Computed values

[harmonic transition-state theory on r2SCAN+rVV10//rev-vdW-DF2] H2(ad) → 2 H(ad) on the MeCp-precovered Rh(211) surface, 2.2 MeCp per nm², A = 1.78 nm² (remark: the same calculation in rev-vdW-DF2 missed its lab check on clean surfaces' barriers; any barrier to entering the layer is left out; no saddle, as the path falls straight to the products; the slab's lower magnetic state isn't used): log₁₀ of the reaction probability per gas-surface collision at 300 °C, without blocking by the layer = 0.0
[harmonic transition-state theory on RPBE//rev-vdW-DF2] reaction IrCp(CO)2* → Ir(cyclo[CCHCHCHCH])(CO)2* + H* on Ir(211) precovered with 7.7 O per nm², A = 1.82 nm² (remark: may be too fast, as any rise to the separated fragments isn't counted; further bonds break past the saddle): log₁₀ of the reaction probability per gas-surface collision at 300 °C, without blocking by the layer = -18.0
[harmonic transition-state theory on RPBE//rev-vdW-DF2] the reaction MoH2Cp2* → MoH2(cyclo[CCHCHCHCH])(Cp)* + H* on Mo(111) (remark: it probably has a faster way to split; only an estimate, as no saddle converged; further bonds break past the saddle): base-10 logarithm of the reactive sticking coefficient at 300 °C = 0.0
[harmonic transition-state theory on optB88-vdW//rev-vdW-DF2] elementary step SiH(CH3)3* → SiH(CH3)2* + CH3* on Ru(0001) at an Cl precoverage of 5.9 nm⁻², A = 1.02 nm² (remark: the same calculation in rev-vdW-DF2 missed its lab check on clean surfaces' barriers; the barrier may be too high, as the path starts above the reactants' lowest state; any barrier to entering the layer is left out; only an estimate, as no saddle converged; may be too fast, as any rise to the separated fragments isn't counted): log₁₀ of the reaction probability per gas-surface collision at 300 °C, without blocking by the layer = -6.2
[harmonic transition-state theory on rev-vdW-DF2] decomposition of Ni(CH2CHCH2)2* to Ni(CH2CHCH2)* + CH2CHCH2* on the (110) face of NiAl terminated by both aluminum and nickel and carrying 12.8 Al adatoms per square nanometer, A = 0.94 nm² (remark: this method missed its lab check on clean surfaces' barriers; the surface itself rearranges; may be too fast, as any rise to the separated fragments isn't counted): base-10 logarithm of the reactive sticking coefficient at 300 °C = 0.0
[harmonic transition-state theory on RPBE//rev-vdW-DF2] the reaction IrCl(CO)3* → Ir(CO)3* + Cl* on Si-terminated IrSi(011) (axes b < a < c) precovered with 10.2 H per nm², 1.57 nm² cell (remark: the layer rearranges into a higher form than its reference, and a lower one may exist; any barrier to entering the layer is left out; may be too fast, as any rise to the separated fragments isn't counted): log₁₀ of the reaction probability per gas-surface collision at 300 °C, without blocking by the layer = -10.2
[harmonic transition-state theory on rev-vdW-DF2] SiH2I2* → SiH2I* + I* on Cl-precovered Co/Si-terminated CoSi(100) (8.5 Cl/nm²), A = 1.17 nm² (remark: this method missed its lab check on clean surfaces' barriers; the saddle has no imaginary mode on a rigid slab; the surface itself rearranges; the layer rearranges into a higher form than its reference, and a lower one may exist; the barrier may be too low, as DFT didn't follow the whole path): log₁₀ of the reaction probability per gas-surface collision at 300 °C, without blocking by the layer = -22.9
[harmonic transition-state theory on RPBE//rev-vdW-DF2] reaction Rh(CH2CHCH2)(CO)2* → Rh(CH2CCH2)(CO)2* + H* on Si-terminated MnP-type RhSi(011) (axes b < a < c) precovered with 3.8 CH2CHCH2 per nm², A = 1.58 nm² (remark: the layer has a lower arrangement that the search missed; the surface itself rearranges; the barrier may be too low, as DFT didn't follow the whole path; any barrier to entering the layer is left out; may be too fast, as any rise to the separated fragments isn't counted): log₁₀ of the reaction probability per gas-surface collision at 300 °C, without blocking by the layer = -28.5
[harmonic transition-state theory on r2SCAN+rVV10//rev-vdW-DF2] AlCl3* → AlCl2* + Cl* over Al-terminated RuAl(100) in the presence of 11.2 CO per nm², A = 1.07 nm² (remark: the same calculation in rev-vdW-DF2 missed its lab check on clean surfaces' barriers; the saddle has no imaginary mode on a rigid slab; the layer rearranges into a higher form than its reference, and a lower one may exist; may be too fast, as any rise to the separated fragments isn't counted): log₁₀ of the reaction probability per gas-surface collision at 300 °C, without blocking by the layer = -13.1